Simulation summary

According to PET-MAD-S 1.6 (machine-learned potential), Cs2ScInF6 (Fm-3m) has a V/N of 20 Å³/atom.

According to PBEsol, Ir4ZnAlB4 (C2/m, monoclinic) has a near-Fermi-level density of states (DOS, window half-width ≈ 0.2 eV) of 0.210 states/eV per atom.

At the revPBE level, neutral antisite indium on the antimony sublattice (site 3 of 4) in In5AlSb6 (Pmm2, orthorhombic) (24 atoms per supercell) (remark: doubtful) shows a total magnetization of the cell of 0.222 μB and a largest single-site spin moment (m_max) of 0.026 μB.

At the PBEsol level, a neutral missing tantalum atom in TiNb2TaC4 (P2/m, monoclinic) (32-atom supercell, referenced to the pure elements) shows an energy of formation of 5.9 eV.

According to r2SCAN+rVV10, a neutral missing oxygen atom in MnO (R-3m, rhombohedral) (28 atoms per supercell) has a total magnetization of the cell of 0.000 μB and a largest single-site spin moment (m_max) of 4.159 μB.

At the PET-OMat-S (machine-learned potential) level, arsenic incorporated on the carbon sublattice (site 1 of 4) in ordered Ge0.25Si0.75C (P3m1, trigonal) (1/16 substitution) shows a substitution energy of 3.0 eV.

According to PBEsol, a neutral missing sulfur atom in CrNb3S6 (P6322, hexagonal) (40 atoms per supercell) has a mean outward displacement of first-shell atoms from the defect site of 0.022 Å and a maximum host-atom displacement of 0.092 Å.

According to r2SCAN+rVV10, a free-standing 2D crystal of SnCuO2 (Cm, monoclinic) (1 monolayer) has an E_f of -0.9 eV/atom.